DFT results

formula  space group  system  method  result
MgNa3SbTe  R3m  -  r²SCAN+rVV10  cell volume per atom 29.4 A^3/atom
Th3Y3O4Te10  Amm2  -  r²SCAN+rVV10  theoretical density 7.75 g cm⁻³; signed distance to the hull of all other phases (positive above) 50 meV atom⁻¹; crystal binding energy relative to isolated atoms 5.54 eV per atom; density of states at the Fermi level 0.35 per eV per atom
Li4MnFe3O8  P-1  -  r²SCAN+U  maximum local magnetic moment 3.96 μB; μ_0M_s 0.00 T; E(lowest non-FM order) − E(FM) -40 meV per magnetic atom
Bi3Te3BrCl2  P31m  -  r²SCAN+rVV10  cell volume per atom 33.9 A^3/atom
TcNb2Si  Ama2  -  a learned potential, on a structure that the potential relaxed and DFT didn't  volume after relaxation with a machine-learning interatomic potential instead of DFT 15.23 A^3/atom; MLIP formation energy (MLIP-relaxed structure, no DFT relaxation) -0.502 eV per atom; ML-potential decomposition energy (negative if stable, structure relaxed by the potential and not by DFT) 106 meV atom⁻¹
Pd2MgY2  P4/mbm  -  r2SCAN meta-GGA  theoretical density 6.19 g cm⁻³; signed distance to the hull of all other phases (positive above) 2 meV atom⁻¹; crystal binding energy relative to isolated atoms 4.41 eV per atom; density of states at the Fermi level 0.70 per eV per atom
beta-silver bismuth selenide  -  -  DFT (PBE)  net spin moment 0.00 μB/atom
CuVF6  P4/mmm  -  r²SCAN+U  maximum local magnetic moment 0.79 μB; μ_0M_s 0.00 T; absolute spin polarisation at the Fermi level 0.0 %; E(lowest non-FM order) − E(FM) -61 meV per magnetic atom
Pa8Ni6Sn  R-3  -  r2SCAN meta-GGA  G 35 GPa; Young modulus 95 GPa
Fe2MoI6  P-1  -  r²SCAN+U+rVV10  heat of formation -0.38 eV per atom
K3RbS2  P-4m2  -  r2SCAN meta-GGA  net spin moment 0.00 μB/atom
OsSi3P3H  Cmc21  start: r²SCAN  G₀W₀@r²SCAN  G0W0-corrected r2SCAN minimum direct band gap 2.51 eV; offset of the smallest direct gap above the band gap in G0W0 starting from r2SCAN 0.26 eV
NbZrI4Br  P-1  -  r²SCAN+D4  heat of formation -0.98 eV per atom
TiK3S4  Pmm2  start: r²SCAN  G₀W₀@r²SCAN  G0W0-corrected r2SCAN minimum direct band gap 2.27 eV; offset of the smallest direct gap above the band gap in G0W0 starting from r2SCAN 0.00 eV
NbTl2OF5  I4mm  -  r²SCAN+rVV10  cell volume per atom 17.7 A^3/atom
Fe6CdGe6  P6/mmm  -  r2SCAN meta-GGA  cell volume per atom 14.2 A^3/atom